Calculated properties

formula, symmetry, case, functional, remark, result
In3AsTeSe2, Cm, -, r²SCAN+rVV10, -, bulk modulus K 32 GPa
TaTe4, P4/ncc, C at an interstitial site, r²SCAN+rVV10, with the framework broken, Eb of one added C atom -2.74 eV